1. the gas-phase ion-pair formation e⁻ + EtNH2 → NHEt⁺ (rearranged) + H⁻ + e⁻, parent molecule: ethylamine: B2GP-PLYP-D3(BJ)//ωB97X-D3(BJ) (remark: not checked against measurements) Eth (thermochemical, 0 K) 8.92 eV
2. Si(100)-(2×1), with one H on each dimer atom, reaction Si-H* + GaEt3 → Si-GaEt2* + C2H6 (ligand exchange on a hydrogen-ended surface), 1.18 nm² cell: r2SCAN+rVV10 final-state Ga–Si bond length (new bond) 2.41 angstrom
3. 0.25 ML O(fcc)/Ir(111)-(2×2), N atom (bonded to 2 C and Hf; N-C 1.36 to 1.46 Å, N-Hf 2.18 Å; one of 2 alike) of intact adsorbed HfCp(NMe2)3, adsorbed at an areal density of 0.98/nm²: r2SCAN ΔSCF on r2SCAN+rVV10 geometries (remark: not checked against measurements) N 1s core-electron binding energy shift (ΔCEBE) from N attached to 2 C and one Hf in gaseous CpHf[N(CH3)2]3, with the surface's pre-adsorption work function φ added 0.17 eV, initial-state part of the N 1s shift (relative to N bonded to 2 C and Hf in gaseous HfCp(NMe2)3, after adding the adsorbate-free surface's work function) 2.58 eV, final-state (screening) part of the N 1s shift (relative to N bonded to 2 C and Hf in gaseous HfCp(NMe2)3, after adding the adsorbate-free surface's work function) -2.41 eV
4. gas-phase protolysis RhCp(CO)2 + HCl → RhCl(CO)2 + CpH: PBE0-D3(BJ) on a saddle from the learned potential OrbMol-v2 (remark: not checked against measurements; DFT didn't confirm this saddle) Eel(TS) − ΣE_el(isolated reactants) for the singlet path 68.9 kJ mol⁻¹
5. the gas-phase reaction CH2F2 → CHF + HF: PBE0-D3(BJ) transition-state imaginary frequency, given as a positive number 785 1/cm, transition-state C–H bond length for the bond being broken 1.315 angstrom, transition-state C–F bond length for the bond being broken 2.087 angstrom, transition-state F–H distance for the bond being formed 1.104 angstrom
6. amorphous Si3N4 with 4.3 NH2 and 4.3 NH per nm², dimethylbis(methylcyclopentadienyl)hafnium adsorbed on a full inhibitor layer of acetylacetone (enol) (bound by Hacac + NH2* → C5H7O2* + NH3; 3.4 per nm²), 1.16 nm² cell, gas at 10 Pa: transition-state theory on ωB97M-V//r2SCAN+rVV10 (remark: not checked against measurements; one patch of a glass that a learned potential made; the slab has a lower form; with estimated vibrations) log10 of the equilibrium fractional coverage by the intact molecule at 250 °C, ignoring reactions -6.9
7. a-In–Ga–Zn–O with cation ratio In:Ga:Zn = 3:2:1, H atom (neighbours In at 1.80 Å (which has 5 O), In at 2.36 Å (6 O); nearest O at 2.55 and 2.57 Å) at an O vacancy holding one H (charge +1; as H on metal; the missing O was bonded to 2 In and 2 Ga; nearest metals In at 2.0 Å, Ga at 2.3 Å, In at 2.3 Å, Ga at 2.4 Å and In at 2.9 Å): HSE06 on r2SCAN geometries (remark: such values missed their lab check, which had only other elements; a learned potential made the glass) C_Q (e²qQ/h) of ²H 0.052 MHz, asymmetry parameter of the nuclear quadrupole interaction 0.15
8. gaseous Si(GeH3)(OMe)3, name: (germyl)trimethoxysilane: ωB97M-V//ωB97X-D3(BJ) (remark: the ion is at best metastable) residual weight of the relaxed anion's extra-electron orbital after projecting out the occupied free-atom shells 9 %, RMS radius of the excess-electron orbital in the relaxed anion 2.5 angstrom
9. ZnEt2 adsorbed on bare GaAs(110), coverage 0.74 per nm², intact: r2SCAN+rVV10 (remark: this method missed its lab check; at best metastable, as a reacted form is lower in r2SCAN+rVV10) energy of adsorption, negative when adsorption is favorable -1.00 eV
10. anatase-structured TiO2–ZrO2 ordered as a (001) superlattice, m = 1 and n = 1 cation layers, stress σ = 0, C2: r2SCAN+rVV10 (remark: not checked against measurements) avg. bond distance for Zr 2.068 angstrom, shortest Zr bond length 2.034 angstrom, ECoN(Zr) 5.8, Δr_max(Zr) from the ideal site 0.03 angstrom, avg. bond distance for Ti 1.952 angstrom, shortest Ti bond length 1.872 angstrom
11. a-InGaZnO4 (low density, 5.24 g/cc), O atom (bonded to 2 In and 1 Ga; to 2 In, 1 Ga and 1 Zn without the defect; 3.73 Å from the defect) at interstitial H (charge +1; as a hydroxyl; nearest metals In at 2.8 Å, Zn at 2.9 Å, In at 3.0 Å, Zn at 3.0 Å and In at 3.1 Å): r²SCAN (remark: not checked against measurements; a learned potential made the glass; includes a lasting rearrangement of the glass; without the cell's charged background, about 0.2 eV higher per unit of positive charge; with the core hole its sign may differ) initial-state O 1s core-level shift (CLS) from the mean O binding energy in the defect-free film -0.32 eV, initial-state O 1s core-level binding energy shift relative to the same atom in the defect-free structure -0.10 eV
12. the reaction SiH2CH3* → SiHCH3* + H* on Ni-terminated δ-Ni2Si(100) (axes b < a < c): harmonic transition-state theory on rev-vdW-DF2 (remark: this method missed its lab check on barriers) log10 k_fwd (s⁻¹) at 200 °C 9.8, log10 k_fwd (s⁻¹) at 300 °C 10.5, log10 k_fwd (s⁻¹) at 400 °C 11.0, log10 of the reverse rate constant in s⁻¹ at 300 °C, per site at unit coverages 13.1
13. interstitial H at the coincidence interface of tetragonal MoSi2(110) with Ru(0001), area per solute 1.24 nm², surface cell ratio 7:19, relative rotation 4.2°, residual Ru strain 1.6% / 1.3%: GGA-PBEsol (remark: the same calculation in r2SCAN missed its lab check; an idealized interface, with no sites tried inside the Ru; the conductor would break within itself first) effect of solute on work of separation, per solute atom, Rice-Wang (positive = cohesion-enhancing, negative = embrittling), Ru-side fracture surface carrying the solute -0.82 eV
14. gas-phase reaction TeCl(NEt2) → TeCl + NEt2: a collision-limit estimate on r2SCAN-D4//PBE0-D3(BJ) (remark: not checked against measurements; spin-orbit coupling is treated only roughly) upper-bound log10 k(p→∞) at 200 °C, with k in s⁻¹ -0.6, upper-bound log10 k(p→∞) at 300 °C, with k in s⁻¹ 2.7, upper-bound log10 k(p→∞) at 400 °C, with k in s⁻¹ 5.0
15. amorphous SiO2 with 4.1 OH per nm², MoO2Cl2 adsorbed on a full inhibitor layer of CF3COOH (bound by CF3COOH + OH* → C2O2F3* + H2O; 3.4 per nm²), less one molecule per cell,, 1.45 nm² cell: HSE06-D3(BJ)//r2SCAN+rVV10 (remark: not checked against measurements; one patch of a glass that a learned potential made; the slab has a lower form) adsorption energy for molecular (undissociated) adsorption, negative if favorable -0.77 eV
16. H2O adsorbed on Si0.5Ge0.5(100) with OH on the Si and H on the Ge of each dimer, on alternate sides of the row, molecularly adsorbed at 0.82 per nm²: r2SCAN+rVV10 (remark: one random arrangement of the alloy) Q_Bader(adsorbate), net -0.01 e, adsorbate-induced shift of the vacuum level 0.16 eV
17. a-Y2O3, reaction Y-O + H2O → Y-OH + H-O of one molecule with one Y-O bond, single representative site, r(Y–O) = 2.49 Å, 5 O on the attacked Y, 4 Y on the leaving O, angles to the bond 102°/114°/115°: r2SCAN+rVV10 (remark: a learned potential made the glass) calculated Eg(Γ) before the molecule arrives 4.14 eV
18. sapphire (alumina), interstitial Fe, charge state +2, free-carrier scattering neglected, defect concentration 1 × 10²⁰ cm⁻³: PBEsol (partly with r2SCAN force constants) + T-matrix and Boltzmann transport (remark: the same calculation in r2SCAN missed its lab check on dopants that give free carriers; the defect's scattering is probably a little low) κL (⊥ c, 300 K) 28.6 W m-1 K-1, lattice thermal conductivity along the c axis at 300 K 29.1 W m-1 K-1
19. HfF4 adsorbed on the bare (0001) facet of Ru, molecularly adsorbed at 0.99 per nm²: r2SCAN+rVV10 shortest Hf(adsorbate)-Ru(surface) bond length 2.64 angstrom, shortest F(adsorbate)-Ru(surface) bond length 2.19 angstrom, largest Δr(Hf–F) upon adsorption 0.144 angstrom
20. gaseous MoCl2(OH), name: dichloro(hydroxo)molybdenum: ωB97M-V without VV10//ωB97X-D3(BJ) (remark: not checked against measurements) average static electronic dipole polarizability 10.8 Å^3
21. the reaction Rh(hfac)(CO)2(g) + 7/2 N2O(g) → Rh(s) + 5/2 CF2O(g) + 1/2 CO2(g) + 4 CO(g) + 7/2 N2(g) + HF(g), hfac: hexafluoroacetylacetonate: CCSD(T) with measured sublimation enthalpies enthalpy change of the reaction at 298 K -8.97 eV
22. process OsI3(g) + e⁻ → OsI2(g) + I⁺(g) + 2e⁻: r2SCAN-D4//ωB97X-D3(BJ) (remark: not checked against measurements; includes a large, rough spin-orbit shift) Eth (thermochemical, 0 K) 12.86 eV
23. wurtzite AlN with Lu on 16.7% of the cation sites, (0001) film at -2% biaxial strain, one quasi-random Al40Lu8N48 cell: r²SCAN (remark: the same calculation in r2SCAN+rVV10 missed its lab check) piezoelectric coupling coefficient kt^2 5.4 %
24. cleavage of fluorine from surface-bound SiClF2, with SiClF and F both staying adsorbed, on Mo5Si3(110) terminated by silicon: r2SCAN+rVV10//rev-vdW-DF2 (remark: not checked against measurements) reaction energy at infinite separation of the adsorbed species 0.15 eV
25. aqueous conversion of [Fe(C6H6O7)(H2O)4]⁺ (octahedral, sextet, ligand bound by 1 alcohol O and 1 carboxyl O, protonated at carboxyl O ×2) to [Fe(C6H6O7)(H2O)3]⁺ (octahedral, sextet, ligand bound by 1 alcohol O and 2 carboxyl O, protonated at carboxyl O ×2), balanced by liquid water; ligand, in any protonation state: citrate: ωB97M-V/SMD//B3LYP-D4 with no outer waters (remark: not checked against measurements) standard Gibbs free energy change at 25 °C 2.1 kJ mol⁻¹
26. Mn adatom on free-standing 1H-MoSe2 monolayer with a MoSe_3 vacancy cut from the upper face, one Mo removed with three of its Se neighbours, adsorption geometry, approach from the underside: r2SCAN+rVV10 q_Bader(Mn) 0.79 e, atomic moment of manganese by Hirshfeld analysis 3.77 μB, total magnetic moment 5 μB, shortest Mn-Se distance 2.37 angstrom, shortest Mn-Mo distance 2.89 angstrom
27. cyclo[CH2CH2CH2CH2CH2CH] adsorbed on Mo(110): rev-vdW-DF2 (remark: this method missed its lab check) ΔEf [CH4(g)/H2(g) reference] 3.54 eV
28. decomposition of adsorbed Al(N(CH3)2)Br to adsorbed AlBr and N(CH3)2 on the aluminum-terminated (110) surface of γ-TiAl: optB88-vdW//rev-vdW-DF2 (remark: the same calculation in rev-vdW-DF2 missed its lab check) transition-state energy relative to the adsorbed reactant 0.91 eV
29. hafnium oxide (HfO2) (P2_1/c), baddeleyite form, lattice parameters a < b < c, monoclinic angle β = 100°, under (011)[100] shear stress only: r²SCAN (remark: past the peak, where the crystal may have given way) strain along the plane normal under 12.2% shear 1.4 %
30. O/Pt(111) with 15.0 O atoms nm⁻² adsorbed on the originally clean surface, lateral cell area of 0.80 nm²: r2SCAN+rVV10 (remark: a rebuilt layer, which a real surface needn't reach; r2SCAN+rVV10's magnetism here may be an artefact; this method missed its lab check on level shifts) vacuum level relative to the Fermi level 6.27 eV, work function change relative to the unmodified surface 0.48 eV
31. amorphous HfO2 film on amorphous SiO2, Si atom (bonded to 3 O at 1.66 to 1.70 Å and 1 Hf at 2.86 Å; 1.4 Å from the defect's centre; 0.9 Å into the amorphous SiO2 from the interface) at an O vacancy (charge 0; 0.3 Å into the amorphous HfO2 from the interface) in a stack: HSE06 ΔSCF (remark: atoms' shifts narrowly missed their lab check; one small model of the interface; the frozen core made Si's shifts 12% too large in test molecules) defect-induced shift in the Si 2p binding energy of the same atom -1.35 eV
32. product complex of the vapor-phase ligand redistribution Nb(CH3O)5 + AlH3 → NbH(CH3O)4 + AlH2(CH3O), total electron spin 0: ωB97X-D3(BJ) d(Al–O) for the bond formed by the reaction 1.83 angstrom, Al-O MBO (bond formed on reaction) 0.67